Task: estimate the DFT-r2SCAN result for LuScAs$_2$O$_8$ [I$\bar{4}$, tetragonal].
Answer: direction-averaged hole mass m$_h$ (harmonic mean) 1.748 m_e, highest Γ-point phonon frequency of the simulation cell 819.4 cm-1 and mixing energy relative to LuAsO$_4$ and ScAsO$_4$ in the I41/a structure 7.612 meV per atom

Q: What does DFT-PBEsol give for BaLaNO [R3m, rhombohedral] ((10$\bar{1}$0) biaxial strain, ε = +0.5%)?
A: The mean biaxial stress (tension positive) is 0.232 GPa.

Q: What does DFT-PBEsol give for HfZr$_2$SiC$_4$ [P3m1, trigonal] ((11$\bar{2}$0) biaxial strain, ε = +0.75%) (remark: doubtful)?
A: The mean electronic dielectric constant ε$_∞$ is 15.43 and the static refractive index n(0) averaged over directions is 3.928.

Q: What does HSE12s give for Sr$_3$Fe$_2$PbO$_9$ [P$\bar{3}$m1, trigonal]?
A: The magnetic moment per atom is 0.53 Bohr magnetons per atom.